Simulation summary

formula & symmetry & system & functional & volume [Å3/atom] \\
\hline
TiSiC2 & R3m & +2% biaxial strain in the (0001) plane & GGA-PBEsol & 11.9 \\
Ga2AlN3 & Cm & -0.75% biaxial strain in the (001) plane & GGA-PBE & 11.3 \\